Simulation summary

We ran harmonic transition-state theory on rev-vdW-DF2 on the reaction Ni(CH2CHCH2)(Cp)* → Ni(CH2CHCH)(Cp)* + H* on Ni-terminated δ-Ni2Si(100) (axes b < a < c) precovered with 1.9 CH2CHCH2 per nm² (1.05 nm² cell) (remark: this method missed its lab check on clean surfaces' barriers; the layer rearranges into a higher form than its reference, and a lower one may exist; may be too fast, as any rise to the separated fragments isn't counted) and found that its log10(reaction probability per collision from the gas) at 300 °C, site blocking by the layer ignored is 0.0. When the reaction Mo(CH2CHCH2)Cp(CO)2* → Mo(cyclo[CCHCHCHCH])(CH2CHCH2)(CO)2* + H* on Mo(110) precovered with 4.6 O per nm² (1.75 nm² cell) is calculated with harmonic transition-state theory on r²SCAN+rVV10//rev-vdW-DF2 (remark: the same calculation in rev-vdW-DF2 missed its lab check on clean surfaces' barriers; the barrier may be too high, as the path starts above the reactants' lowest state; any barrier to entering the layer is left out; may be too fast, as any rise to the separated fragments isn't counted), the log10(reaction probability per collision from the gas) at 300 °C, site blocking by the layer ignored is 0.0. When the surface reaction Ir(CH2CHCH2)3_ads → Ir(CH2CHCH2)2(CH2CHCH)_ads + H_ads on Ir(211) with 7.7 × 10¹⁴ cm⁻² of preadsorbed CO (1.82 nm² cell) is calculated with harmonic transition-state theory on r²SCAN+rVV10//rev-vdW-DF2 (remark: the same calculation in rev-vdW-DF2 missed its lab check on clean surfaces' barriers; any barrier to entering the layer is left out; may be too fast, as any rise to the separated fragments isn't counted), the log10(reaction probability per collision from the gas) at 300 °C, site blocking by the layer ignored is 0.0. When the elementary step SiH2Cl2* → SiH2Cl* + Cl* on the Si termination of tetragonal WSi2(112) at 12.9 nm⁻² O precoverage (1.24 nm² cell) is calculated with harmonic transition-state theory on rev-vdW-DF2 (remark: this method missed its lab check on clean surfaces' barriers; the barrier may be too high, as the path starts above the reactants' lowest state; the surface itself rearranges; the layer rearranges into a higher form than its reference, and a lower one may exist; may include a further rebuilding of the surface), the log10(reaction probability per collision from the gas) at 300 °C, site blocking by the layer ignored is -22.8. We ran harmonic transition-state theory on optB88-vdW//rev-vdW-DF2 on the reaction SiH2I2* → SiH2I* + I* on Si-terminated IrSi(011) (axes b < a < c) precovered with 5.1 F per nm² (1.57 nm² cell) (remark: the same calculation in rev-vdW-DF2 missed its lab check on clean surfaces' barriers; any barrier to entering the layer is left out) and found that its log10(reaction probability per collision from the gas) at 300 °C, site blocking by the layer ignored is -2.0. We ran harmonic transition-state theory on optB88-vdW//rev-vdW-DF2 on the elementary step SiH3N(CH3)2* → N(CH3)2* + SiH3* on CoSi(100) (Co/Si termination) precovered with 2.6 acetylacetonate per nm² (1.56 nm² cell, acac: acetylacetonate) (remark: the same calculation in rev-vdW-DF2 missed its lab check on clean surfaces' barriers; only an estimate, as no saddle converged; may be too fast, as any rise to the separated fragments isn't counted) and found that its log10(reaction probability per collision from the gas) at 300 °C, site blocking by the layer ignored is -14.2. We ran harmonic transition-state theory on r²SCAN+rVV10//rev-vdW-DF2 on decomposition of adsorbed Ru(CO)5 to adsorbed Ru(CO)4 and adsorbed CO on Ru(0001) with 5.0 preadsorbed O atoms per nm² (1.59 nm² cell) (remark: the same calculation in rev-vdW-DF2 missed its lab check on clean surfaces' barriers; may be too fast, as any rise to the separated fragments isn't counted) and found that its log10(reaction probability per collision from the gas) at 300 °C, site blocking by the layer ignored is 0.0. We ran harmonic transition-state theory on r²SCAN+rVV10//rev-vdW-DF2 on decomposition of adsorbed RhCl(PF3)2 to adsorbed RhCl(PF3) and adsorbed PF3 on Rh(111) with 11.4 preadsorbed Al atoms per nm² (1.57 nm² cell) (remark: the same calculation in rev-vdW-DF2 missed its lab check on clean surfaces' barriers; the surface itself rearranges; counts from the reactant's rearranged layer; the top may be too high, as its layer is in a higher form than the reactant's; the search may have missed a lower arrangement of the layer; the slab's lower magnetic state isn't used; may be too fast, as any rise to the separated fragments isn't counted) and found that its log₁₀ of the surface reaction probability per collision from the gas phase at 300 °C is 0.0.